Calculated properties

crystal	space group	theory	result
Hf2ZrAg	P4/mmm	DFT (PBEsol)	resistivity ρ at 300 K 33.6 micro-ohm cm
GaAl2BAs4	R3m	PET-OMat-S (machine-learned potential)	c<sub>44</sub> 38.63 GPa; Hill-averaged Poisson ratio 0.250; H<sub>V</sub> (empirical estimate) 6.441 GPa; polycrystalline longitudinal elastic wave velocity v<sub>l</sub> 5.485 km s⁻¹; transverse acoustic velocity v<sub>T</sub> in polycrystalline form 3.168 km s⁻¹; elastic Debye temperature θ<sub>D</sub> 378.3 K
RbTe	Pbam	SG4	average volume per atom 38.1 A^3/atom
MnCo4Ga3	R-3m	v2-sregTM	net magnetization 0.65 μB per atom